Simulation summary

compound  system  theory  remark  result
R-stacked bilayer WSe₂ sliding from the AbA BcB to the AbA CaC configuration  layers pressed together at 1 GPa, registry given from bottom to top, anions as capital letters  optB86b-vdW  not checked against measurements; sensitive to the choice of valence shells  barrier height along the sliding path 22.42 meV per unit cell; interlayer slip barrier per unit interface area 2.382 meV/Å²; max. interlayer shear stress 631 MPa
an antiparallel bilayer of ZrSe2 sliding from AbC AcB to AbC BaC stacking  under a vertical pressure of 1 GPa, sites lettered from the bottom, anions in capitals  rev-vdW-DF2  not checked against measurements; sensitive to the choice of valence shells  barrier height along the sliding path 19.18 meV per unit cell; interlayer slip barrier per unit interface area 1.560 meV/Å²; max. interlayer shear stress 360 MPa
sliding α-In₂Se₃ vdW bilayer (inner cation planes fourfold coordinated, initial stacking AcBbA BcCaB, final stacking AcBbA CaAbC)  under +4% biaxial strain, stacking listed bottom to top, anions in uppercase  optB86b-vdW  not checked against measurements; sensitive to the choice of valence shells; a change to the β form may be easier than sliding  barrier height along the sliding path 28.28 meV per unit cell; interlayer slip barrier per unit interface area 1.843 meV/Å²
ZrSe₂-on-GaSe bilayer (parallel, AbbA BcA → AbbA CaB sliding)  stacking listed bottom to top, anions in uppercase, layers strained to a common in-plane lattice constant  r2SCAN+rVV10  not checked against measurements  sliding barrier (out of AbbA BcA stacking) 21.19 meV per unit cell; sliding barrier per area (out of AbbA BcA stacking) 1.722 meV/Å²; sliding barrier (out of AbbA CaB stacking) 7.26 meV per unit cell
an antiparallel bilayer of HfS2 sliding from AbC AcB to AbC BaC stacking  under a vertical pressure of 1 GPa, sites lettered from the bottom, anions in capitals  optB86b-vdW  not checked against measurements; sensitive to the choice of valence shells  barrier height along the sliding path 17.14 meV per unit cell; interlayer slip barrier per unit interface area 1.517 meV/Å²; max. interlayer shear stress 365 MPa
antiparallel bilayer of GaS on H-MoTe2 sliding from AbA BaaB to AbA CbbC stacking  stacking listed bottom to top, anions in uppercase, layers strained to a common in-plane lattice constant  r2SCAN+rVV10  not checked against measurements  sliding barrier (out of AbA BaaB stacking) 20.34 meV per unit cell; sliding barrier per area (out of AbA BaaB stacking) 1.857 meV/Å²; sliding barrier (out of AbA CbbC stacking) 6.87 meV per unit cell
bilayer BN (0° twist, sliding from Ab Bc to Ab Ca)  layers pressed together at 4 GPa, registry given from bottom to top, anions as capital letters  optB86b-vdW  not checked against measurements; sensitive to the choice of valence shells  barrier height along the sliding path 9.24 meV per unit cell; interlayer slip barrier per unit interface area 1.694 meV/Å²; max. interlayer shear stress 581 MPa
parallel bilayer of CdI2-type CaCl2 on InSe sliding from AbbA BcA to AbbA CaB stacking  stacking listed bottom to top, anions in uppercase, layers strained to a common in-plane lattice constant  r2SCAN+rVV10  not checked against measurements  sliding barrier (out of AbbA CaB stacking) 18.38 meV per unit cell; sliding barrier per area (out of AbbA CaB stacking) 1.309 meV/Å²; sliding barrier (out of AbbA BcA stacking) 14.49 meV per unit cell; peak interlayer shear stress (out of AbbA CaB stacking) 285 MPa